r2SCAN+D3(BJ)-ATM+SOC run on LaHCl2 (space group R3m), sheet, 1 layer finished: EA = 3.20 eV